We ran GGA-PBEsol on Ag2CuIn2 (C2/m) and found that its theoretical density is 9.360 g/cm3, its ⟨dNN⟩ is 2.680 Å, its a is 10.57 Å, its b-axis length is 3.069 Å, its length of lattice vector c is 7.233 Å and its lattice angle β of the conventional cell is 129.7 deg.
We ran LDA on VAgI4 (C2) (remark: doubtful: it includes the strain energy of another functional's geometry) and found that its formation enthalpy is -0.6 eV atom⁻¹.
When CuYS2 (C2/m) is calculated with r²SCAN, the formation enthalpy is -1.6 eV atom⁻¹.
We ran HSE06 on AuAlB4 (P6/mmm) and found that its volume is 9 Å^3/atom.